Q: What does GGA-PBEsol give for a neutral hydrogen vacancy (4-fold site) in tetragonal FrH2Na (space group P4/nmm) (32-atom supercell, referenced to the pure elements)?
A: The E_f is 0.93 eV.

Task: estimate the GGA-PBEsol result for the (110) surface of Rh2CuAl3 (space group P4/mmm) (8.3 Å film).
Answer: work function φ 4.80 eV

Q: What does r²SCAN give for zinc substituting for indium in cubic AgCuInMg (space group F-43m) (1 of 8 replaced) (remark: doubtful)?
A: The energy of substitution is -0.12 eV.

Q: What does vdW-DF2 give for a 2D slab of rhombohedral Ge2MgO6Sn (space group R3) (2-layer-thick film) (remark: doubtful)?
A: The electron affinity χ is 3.11 eV.

Task: estimate the LAK result for beta-AlPt (remark: doubtful).
Answer: power reflection coefficient at 589 nm 52.62 %, real refractive index (589 nm) 1.572, k at 589 nm 2.580 and real refractive index (193 nm) 2.219

Task: estimate the r2SCAN+D3(BJ) result for a 2D slab of monoclinic Cl2HfS2 (space group C2/m) (1L).
Answer: VBM depth below vacuum 6.38 eV

Task: estimate the r²SCAN result for a (100) slab of monoclinic C5NbZr5 (space group C2/m) (slab thickness = 9.8 Å).
Answer: density of states N(E) averaged over approximately E_F ± 0.2 eV 0.395 states/eV per atom

Task: estimate the GGA-PBEsol result for the (010) surface of WMoSiGe3 (space group Cm) (4.9 Å film).
Answer: surface energy 2.18 J/m^2